First-principles data

crystal & symmetry & method & result \\
\hline
FeZr$_2$Sb$_2$ & #26 & r²SCAN & volume 21.6 Å³/atom \\
RhMnCuO$_4$ & #74 & r²SCAN & calculated least direct gap 0.26 eV \\